First-principles data

Task: estimate the HSE06 result for a Na interstitial in B-Ta$_{2}$O$_{5}$ (C2/c).
Answer: Na–O nearest-neighbour bond length for charge +1 2.06 Å and Na–O nearest-neighbour bond length for charge 0 2.06 Å

Task: estimate the collision-limit rate theory on PW6B95-D3(BJ)//ωB97X-D3(BJ) result for the gas-phase ligand exchange Al(CH3CH(CH3)O)(CH3)2 + Zn(C2H5)2 → Al(C2H5)(CH3)2 + Zn(CH3CH(CH3)O)(C2H5) (remark: not checked against measurements; no saddle was found, and the real rate may be far lower).
Answer: log10 of an upper limit on the rate constant (cm³ molecule⁻¹ s⁻¹) at 100 °C in the high-pressure limit -20.2, log10 of an upper limit on the rate constant (cm³ molecule⁻¹ s⁻¹) at 200 °C in the high-pressure limit -17.8, log10 of an upper limit on the rate constant (cm³ molecule⁻¹ s⁻¹) at 300 °C in the high-pressure limit -16.3 and log10 of an upper limit on the rate constant (cm³ molecule⁻¹ s⁻¹) at 400 °C in the high-pressure limit -15.2

Task: estimate the rev-vdW-DF2//r²SCAN+rVV10 result for the reaction Ru(dmbd)(CO)3 → Ru(dmbd)(CO)2* + CO* (Ru(dmbd)(CO)3 = tricarbonyl(2,3-dimethylbutadiene)ruthenium) at a full inhibitor layer of acetic acid (bound by AcOH → C2H3O2* + ½ H2; 5.6 per nm²) on bare TiN(100) surface (lateral cell area: 1.78 nm²) (remark: not checked against measurements; from a constrained structure, not a true saddle; its electronic state is in doubt).
Answer: ΔE‡ (from the adsorbed state) 3.55 eV

Q: What does HSE06 ΔSCF on r²SCAN+rVV10 geometries give for an O atom (in C4H9AlO; bonded to C and Al; accepting an H bond from O) of the adsorbed product of the step O-AlMe(OiPr)* + H → O-AlMe(OCMe2)* + H2 (earlier: AlMe2(OiPr) monomer binds at O-H and loses Me as CH4) on (101) surface of α-cristobalite SiO$_{2}$ with a single-silanol density of 4.9 nm⁻² (adsorbed at a surface density of 0.61 × 10¹⁴ per cm²) (remark: not checked against measurements; the product may have lower forms)?
A: The O 1s BE shift (ref. O bound to C and Al in DMAI vapor) is 0.29 eV.

Task: estimate the RPBE//rev-vdW-DF2 result for surface decomposition of SiF$_{2}$N(CH$_{3}$)$_{2}$* to SiFN(CH$_{3}$)$_{2}$* + F* on the Si termination of tetragonal-phase WSi$_{2}$(112) (remark: not checked against measurements).
Answer: reaction energy with each species adsorbed separately 0.17 eV

Q: What does r2SCAN give for a free-standing 2.35 nm diameter [100] nanowire of Al (Fm-3m) (109 atoms per repeat, 300 K, current along the wire) (remark: not checked against measurements; the k-mesh may miscount a channel)?
A: The ballistic conductance is 60.1 G₀, the ballistic conductance per unit cross-sectional area is 1.07 ×10¹⁵ S/m², the ballistic conductance per unit area normalised by its bulk value is 0.728 and the conductivity relative to bulk at the same constant relaxation time is 0.557.

Q: What does RPBE//r²SCAN+rVV10 give for the removal of one surface atom as GeH(g) on initially bare Si0.5Ge0.5(100), with buckled dimers (p(2×2)), after adsorbing 3.3 HCl per nm² (1.23 nm² cell) (remark: not checked against measurements; an upper bound; one random arrangement of the alloy)?
A: The lowest removal energy found among the sites, with any ligands supplied by the surface is 4.71 eV.

Q: What does rev-vdW-DF2 give for Rh$_{5}$B$_{4}$ (P6$_{3}$/mmc) (remark: has imaginary modes)?
A: The closest B–B separation is 2.197 Å, the shortest B-Rh interatomic distance is 2.072 Å and the closest Rh–Rh separation is 2.721 Å.

Task: estimate the PBEsol + Kubo-Greenwood result for H randomly substituted for C in WC (P$\bar{6}$m2) (24% of C sites, equivalent to 11.8 per 100 total lattice sites, no thermal vibrations, isotropic average) (remark: not checked against measurements; not fully relaxed).
Answer: ρ$_{res}$ 159 μΩ·cm and residual resistivity per unit defect concentration 14 μΩ cm per % of sites

Task: estimate the rev-vdW-DF2 result for the reaction Al(C2H5)2(acac)* → Al(C2H5)(acac)* + C2H5* on Al/Ir-terminated IrAl(110) (acac: acetylacetonate).
Answer: length of the breaking Al-C bond in the transition state 2.95 Å, modulus of the imaginary harmonic frequency of the transition structure on a rigid slab 103 cm-1, transition-state net Bader charge of the adsorbate -0.77 e and E$_{ZPE}$(TS) − E$_{ZPE}$(IS) -0.08 eV

Q: What does PBE0-D3(BJ)/SMD//B3LYP-D4 give for the breaking of the Al-N bond in a cluster model of AlN, Al(OH)$_{2}$(H$_{2}$O)-NHAl(OH)$_{2}$(H$_{2}$O), on reaction with HCl in the aqueous phase (1 M pre-complexed etchant, +3 explicit H2O, new metal-ligand bond forms first) (remark: this method missed its lab check; the metal has fewer neighbors than in many solids, so may react far more easily than its film; the metal may hold too few waters; ωB97M-V's barriers on metals are below measured ones; forms with a further bridge, which can be much lower, were left out)?
A: The ΔG‡ at 25 °C (maximum rise in G from the reactants or any prior minimum) is 51.3 kJ/mol and the log10 of the pseudo-first-order Eyring rate constant per bond in s⁻¹ at 25 °C and 1 mol/L preassociated etchant is 3.8.

Task: estimate the CCSD(T)//ωB97X-D3(BJ) result for the gas-phase dissociative electron attachment e⁻ + TeH(NHMe) → TeH⁻ + NHMe (remark: not checked against measurements).
Answer: thermochemical threshold at 0 K -0.10 eV

Task: estimate the HSE06 result for a W interstitial in monoclinic HfO$_{2}$ (charge +1, spin 1/2, about C1 symmetry, nucleus: W with 6 O at 2.09 to 2.21 Å and 4 Hf at 2.59 to 2.84 Å, part of the defect and with the most spin) (remark: transition-metal guests' couplings missed their lab check; much of the isotropic part may be the PAW potential's error; the PAW potential made test molecules' isotropic parts too large; the orbital term is left out, and may be large; the isotropic part lacks core polarization; in a test radical the isotropic part was over 25% off the all-electron value).
Answer: isotropic component of the ¹⁸³W hyperfine interaction 243 MHz

Q: What does r²SCAN-D4//ωB97X-D3(BJ) give for gaseous PtBr4 (name: platinum tetrabromide) (remark: the singlet is spin-contaminated, so the true gap is probably about twice this; a ground state's spin is unsure)?
A: The E(singlet) − E(triplet) is 0.11 eV.

Q: What does PBEsol on r²SCAN geometries give for the intrinsic I$_{1}$ fault on the (0001) plane in AlN (P6$_{3}$mc) (ε$_{zz}$ = −3% (z ∥ plane normal), enthalpy at the corresponding fixed σ$_{zz}$) (remark: not checked against measurements)?
A: The planar fault energy is 153 mJ/m².

Task: estimate the optB88-vdW//rev-vdW-DF2 result for the formation of AlI* and acac* from Al(acac)I* on the Al/Rh-terminated (110) face of RhAl (acac: acetylacetonate) (remark: this method puts whole depositions too far uphill; a pose with a barely broken bond is lower).
Answer: reaction energy with each species adsorbed separately 1.22 eV